Calculated properties

Q: What does rev-vdW-DF2 give for orthorhombic O$_6$Pt$_3$Tc (space group Cmmm)?
A: The calculated bandgap is 0.00 eV.

Q: What does HSE06 give for monoclinic CoF$_4$Ge (space group C2/c)?
A: The calculated bandgap is 4.50 eV.

Task: estimate the HSE06+D3(BJ) result for C7H10O5 (space group P21).
Answer: calculated bandgap 6.31 eV

Q: What does HSE06 give for monoclinic ordered In$_{0.8}$Al$_{0.2}$Sb (space group Cm)?
A: The calculated bandgap is 0.65 eV.

Q: What does HSE06 give for Sr2FeMoO6 (space group I4/m) (remark: doubtful)?
A: The calculated bandgap is 0.00 eV.
Measurements on it find a band gap of 0 eV (tetragonal double perovskite, metallic, no gap).

Q: What does HSE06 give for InSbS2 (space group C2/m)?
A: The calculated bandgap is 0.92 eV.

Task: estimate the PBEsol result for cubic LiRhSbY (space group F-43m).
Answer: calculated bandgap 0.84 eV

Task: estimate the HSE06+D3(BJ) result for 1T-Te$_2$Zr (-1% uniaxial strain along [11-20]).
Answer: calculated bandgap 0.00 eV

Task: estimate the HSE06 result for monoclinic MoNb$_{10}$ (space group C2/m) (at 2 GPa).
Answer: calculated bandgap 0.00 eV

Task: estimate the r2SCANh+SOC result for cubic PbSe$_3$Zr (space group Pm-3m).
Answer: calculated bandgap 0.24 eV

Q: What does vdW-DF3-opt2 give for tetragonal Ca$_2$CdIr$_4$Si$_3$ (space group P-4m2)?
A: The calculated bandgap is 0.00 eV.

Task: estimate the r2SCAN result for monoclinic Ge$_2$PbSn (space group Cm).
Answer: calculated bandgap 0.00 eV

Q: What does DD-r2SCANH give for rhombohedral Cl$_6$InNa$_3$ (space group R3) (at 2 GPa)?
A: The calculated bandgap is 7.34 eV.

Task: estimate the r2SCAN result for tetragonal AgBa$_4$CuO$_8$Sc$_2$ (space group I4/mmm).
Answer: calculated bandgap 0.00 eV

Task: estimate the B1WC result for orthorhombic AlGaSe$_3$ (space group Cmc2$_1$).
Answer: calculated bandgap 2.66 eV

Task: estimate the r2SCAN+rVV10 result for trigonal MoS$_2$Se$_2$Sn (space group P-3m1).
Answer: calculated bandgap 0.00 eV

Q: What does PBEsol+DMFT give for tetragonal Fe$_2$NiPdPt$_2$ (space group P4mm)?
A: The calculated bandgap is 0.00 eV.

Q: What does HISS give for orthorhombic CoCu$_3$Ni$_3$ (space group Imm2)?
A: The calculated bandgap is 0.00 eV.

Task: estimate the evGW@r2SCAN result for tetragonal CaGeLi$_2$Se$_4$ (space group I-42m) (on the lattice of Li2PbGeSe4).
Answer: calculated bandgap 3.06 eV

Task: estimate the WC result for orthorhombic Fe$_2$Ni$_5$Pt (space group Cmmm) (+0.5% biaxial strain in the (001) plane).
Answer: calculated bandgap 0.00 eV

Task: estimate the r2SCAN+D3(BJ) result for C16H10ZnN4O2 (space group P-1) (at 3 GPa).
Answer: calculated bandgap 2.43 eV

Task: estimate the CAM-B3LYP result for tetragonal Ag$_2$GaInS$_4$ (space group I-42m).
Answer: calculated bandgap 4.17 eV

Task: estimate the WC result for trigonal CSi (space group P3m1) (+2% biaxial strain in the (11-20) plane).
Answer: calculated bandgap 1.48 eV
As measured, unstrained CSi (α, P63mc) has a band gap of 3.02 eV (indirect).

Task: estimate the r2SCAN result for rhombohedral BaBrCaP (space group R-3m).
Answer: calculated bandgap 2.43 eV